We ran PBEsol+D3 on Li2HgSnS2Te2 (Ama2) (remark: doubtful: it includes the strain energy of another functional's geometry) and found that its energy relative to the ordered Fmm2 structure is 90.59 meV per atom.